Compound & Space group & Case & Functional & Remark & Result \\
\hline
niobium disilicide (NbSi₂) & No. 180 & Al_Nb center & RPBE on r2SCAN geometries & not checked against measurements & solution energy (against bulk Al and bulk Nb) 3.05 eV \\
bare In0.5Ga0.5As(110) & - & Cl atom (bonded to Hf, and to In of the surface) of intact adsorbed HfCl4, coverage 0.69 per nm² & r2SCAN ΔSCF on r2SCAN+rVV10 geometries & not checked against measurements; the alloy is an ordered stand-in & core-level Cl 2p3/2 binding-energy shift (relative to Cl bonded to Hf in gaseous HfCl4) -1.87 eV; initial-state part of the Cl 2p3/2 shift (relative to Cl bonded to Hf in gaseous HfCl4) -0.02 eV; final-state (screening) part of the Cl 2p3/2 shift (relative to Cl bonded to Hf in gaseous HfCl4) -1.85 eV \\
amorphous gallium zinc oxide with an atomic Ga:Zn ratio of 1:2 & - & Zn atom (bonded to 5 O at 1.98 to 2.26 Å), defect-free quenched configuration #4 & LAK on r2SCAN geometries & such values missed their lab check; a learned potential made the glass & quadrupole coupling C_Q of ⁶⁷Zn 10.7 MHz \\
the reaction RhCl(CO)2* + Al* → Rh(CO)2* + AlCl* on Rh(100) & - & - & optB88-vdW//rev-vdW-DF2 & this method puts whole depositions too far uphill & reaction energy (each species adsorbed separately) -0.63 eV \\
4H-silicon carbide & - & (Mg_Si + B_Si) complex, Si(k) and Si(k) sites, total magnetization 2 μ_B (q = +1) and 3 μ_B (q = 0) & r²SCAN & the spin is unsure; a lower electronic state was found; one charge would lose its carrier to a band; such barriers missed their lab check, and real ones can be far lower & classical capture barrier from the configuration-coordinate curves (hole capture at charge 0) 0.11 eV \\
HfZrO4 & Pc & Sc on Hf's site next to Ti on Hf's site, polar orthorhombic phase, Hf and Zr in alternate (001) planes, charge 0, spin 1/2, about C1 symmetry, nucleus: Sc with 7 O at 2.10 to 2.32 Å, part of the defect, 2.16 Å from the atom with the most spin & HSE & not checked against measurements; a lower, rearranged state exists; the sign means little, as η is near 1 & quadrupole coupling eQVzz/h of ⁴⁵Sc -9.21 MHz; field-gradient asymmetry η 0.96 \\
amorphous 3:2:1 indium-gallium-zinc oxide & - & O atom (bonded to 4 In; 2.48 Å from the defect) at an O vacancy (charge +2; the missing O was bonded to 4 In; nearest metals In at 2.2 Å, In at 2.4 Å, In at 2.5 Å, In at 2.5 Å and In at 3.0 Å) & LAK on r2SCAN geometries & such values missed their lab check; a learned potential made the glass & quadrupole coupling C_Q of ¹⁷O -2.85 MHz \\
amorphous indium zinc oxide with an atomic In:Zn ratio of 5:1 & - & O atom (neighbours In at 2.11 Å (which has 5 O), In at 2.25 Å (6 O), In at 2.30 Å (5 O), In at 2.34 Å (6 O); 2.25 Å from the defect) at an O vacancy (charge +2; the missing O was bonded to 4 In; nearest metals In at 2.3 Å, In at 2.7 Å, In at 2.7 Å, In at 2.8 Å and In at 3.4 Å), 1 eV line broadening, absolute energy scale set by the measured peak of ZnO & r2SCAN with half a core hole & such values missed their lab check; a learned potential made the glass & onset of the O K-edge absorption (where the cross-section reaches 0.25 Mb) 531.35 eV; centroid of the O K-edge absorption (over 528 to 548 eV) 537.63 eV; peak energy of the O K-edge absorption (1st of 2 peaks) 533.2 eV; peak energy of the O K-edge absorption (2nd of 2 peaks) 536.6 eV \\